First-principles data

Compound & Symmetry & Method & Result \\
\hline
LaSiAs3 & Pna21 & HSE06 & calculated E$_g$ 0.3 eV \\
HfNbRh6 & P4/mmm & r²SCAN & free-carrier plasma energy without interband screening 5.60 eV; smallest principal value of unscreened ħω_p 5.16 eV; lowest volume plasmon energy E$_p$ 10.09 eV; solar-weighted absorptance of an optically thick sample 37 %; luminous transmittance T$_{lum}$ for a 10 nm thin film 11 %; hyperbolic bandwidth 0.00 eV \\